DFT results

Task: estimate the ωB97M-V//ωB97X-D3(BJ) result for the gas-phase protolysis Cu(hfac)(cod) + HI → Cu(cod)I + Hhfac (Hhfac: hexafluoroacetylacetone (enol), cod: 1,5-cyclooctadiene, hfac: hexafluoroacetylacetonate) (remark: this method missed its lab check on transition metals' reaction enthalpies).
Answer: ΔH_r(T = 298 K) -11.3 kJ mol⁻¹, ΔG_rxn (100 °C, 1 bar) -30.6 kJ mol⁻¹, ΔG_rxn (200 °C, 1 bar) -35.9 kJ mol⁻¹, ΔG_rxn (300 °C, 1 bar) -41.1 kJ mol⁻¹ and ΔG_rxn (400 °C, 1 bar) -46.1 kJ mol⁻¹

Task: estimate the PBE0-D3(BJ)//ωB97X-D3(BJ) result for the gas-phase reaction W(OH)2Br3 + H2O → W(OH)3Br2 + HBr (remark: the same calculation in ωB97M-V missed its lab check on transition metals' reaction enthalpies; strong spin-orbit coupling is left out).
Answer: ΔH_r(T = 298 K) 16.2 kJ mol⁻¹